First-principles data

Calculations on Y4CdAuZn2 (Pmm2) (1 + 1 superlattice) with DFT-r2SCAN yield a Cd–neighbour distance averaged over the 8 closest atoms of 3.167 angstrom.